Simulation summary

Task: estimate the revPBE result for tetragonal LiMnNbO₄ (P4₃22, No. 95).
Answer: magnetic moment per atom 0.71 μ_B/atom